Computed values

compound	space group	method	remark	density of states within about 0.2 eV of the Fermi level [states/eV per atom]	shear modulus (Hill average) [GPa]	Young's modulus (Hill average) [GPa]	Poisson's ratio (Hill average)	longitudinal speed of sound in a polycrystal [km/s]	transverse speed of sound in a polycrystal [km/s]
RePd2PtO6	Cmmm, No. 65	hybrid DFT (HSE06)	doubtful: it relaxed to a cell whose proportions differ from the given one's by over 8%	0.230	58.18	159.8	0.373	5.311	2.389